Calculated properties

1. GaSn2Sb [I-42d]: r2SCAN+rVV10 bulk modulus 47 GPa